Formula; System; Functional; Remark; Result
dried amorphous SiO2 substrate with exposed, strained silicon sites and 1.4 × 10¹⁴ free OH groups per cm²; "I atom (in HfI4; bonded to Hf; one of 3 alike) of reacted HfI4 (inserted into a surface Si-O bond), 0.69 nm⁻² coverage"; PBEsol ΔSCF on r²SCAN+rVV10 geometries; "not checked against measurements; one small patch, and a learned potential made the glass; the surface is metastable, as it has a lower form; other products may be lower"; chemical shift ΔEb of the iodine 3d5/2 binding energy relative to iodine bonded to hafnium in HfI4 vapour -0.98 eV
clean Cu(111); "I atom (bonded to Hf, and to Cu of the surface; one of 2 alike) of intact adsorbed HfI4, 1.14 nm⁻² coverage"; RPBE ΔSCF on r²SCAN+rVV10 geometries; not checked against measurements; I 3d5/2 binding energy shift relative to I bonded to Hf in gas-phase HfI4 (work function of the adsorbate-free surface added) -1.89 eV